Calculated properties

Within AM05, PtPdGeSi (No. 6) (remark: doubtful: it includes the strain energy of another functional's geometry) is found to have a heat of formation of -0.60 eV atom⁻¹.
cubic strontium zirconate (pressure: 7.5 GPa) was studied in HSE06@PBE, where its theoretical E$_{g}$ equals 5.27 eV.
Within PBEsol, CoNi$_{3}$Si$_{8}$ (No. 47) (pressure: 10 GPa) is found to have a longest Co bond length in the first coordination shell of 2.271 Å and a relative volume variation of -5.207 %.
Within PBE, TiSiC2 (P63mc) (+3% uniaxial strain along [0001], other dimensions held) is found to have a mean nearest-neighbor separation of 1.962 Å, a minimum distance from Ti to its nearest neighbors of 2.020 Å and a longest Ti bond length in the first coordination shell of 2.142 Å.
Within r2SCAN, Bi$_{2}$Se (No. 164) (biaxial ε$_{∥}$ = +3%, (10$\bar{1}$0) plane) (remark: doubtful) is found to have an average DOS within approximately ±0.4 eV of the Fermi level of 0.432 states/eV per atom and a strain energy of 8.815 meV per atom.
B2Al2N3P (Pmm2) was studied in LDA, where its average DOS within approximately ±0.2 eV of the Fermi level equals 0.172 states/eV per atom.
CoCuAl$_{2}$ (No. 67) (biaxial ε$_{∥}$ = -1.5%, (001) plane) was studied in EAM (force field) (remark: doubtful: it relaxed to a cell whose proportions differ from the given one's by over 8%), where its strain energy equals 3.049 meV per atom and its direction-averaged in-plane stress σ$_{ip}$ (positive for tension) equals -2.240 GPa.
ZnHfTa$_{2}$O$_{8}$ (No. 3) was studied in MACE-MPA-0 (machine-learned potential), where its bulk elastic modulus equals 160 GPa.
In$_{5}$PAs$_{4}$ (No. 8) was studied in MACE-MPA-0 (machine-learned potential), where its isotropic shear modulus μ (Hill approximation) equals 22.26 GPa, its E$_{Hill}$ equals 58.98 GPa, its Poisson's ratio (Hill) equals 0.325, its estimated Vickers hardness (empirical correlation) equals 3.361 GPa, its longitudinal sound speed in the polycrystalline material equals 4.071 km/s and its transverse elastic wave velocity in the polycrystal equals 2.073 km/s.
Ge2SiN4 (I-42d) (+1.5% uniaxial strain along [100]) was studied in PBE, where its average volume per atom equals 11.0 A^3/atom.
K$_{2}$ClBr (No. 166) (biaxial ε$_{∥}$ = +1%, (0001) plane) was studied in r2SCAN, where its a-axis lattice constant equals 4.603 Å, its unit cell dimension c equals 22.11 Å, its crystallographic density D$_{x}$ equals 2.377 g/cm^3, its mean nearest-neighbor separation equals 3.209 Å, its minimum distance from K to its nearest neighbors equals 3.183 Å and its longest K bond length in the first coordination shell equals 3.286 Å.
Within PBEsol, Ga$_{2}$PAs (No. 31) (biaxial ε$_{∥}$ = +1%, (001) plane) (remark: doubtful) is found to have a static k value of 14.3.
CoNiSn$_{2}$ (No. 25) (+2.4% strain applied along the [100] axis) was studied in MACE-MPA-0 (machine-learned potential) (remark: doubtful: it relaxed to a cell whose proportions differ from the given one's by over 8%), where its average volume per atom equals 16.9 A^3/atom.
TiSiO4 (Cmmm) (+1.6% biaxial strain in the (001) plane, other dimensions held) was studied in GW (G₀W₀@LDA), where its theoretical E$_{g}$ equals 2.77 eV.
Within PBEsol, CdHgSTe (No. 156) (biaxial ε$_{∥}$ = +1%, (0001) plane) is found to have an average volume per atom of 30.0 A^3/atom.
SnHfSSe3 (P3m1) was studied in PET-MAD-S 1.6+D3(BJ) (machine-learned potential) (remark: without LO-TO splitting), where its highest Γ-point phonon frequency equals 295 cm^-1.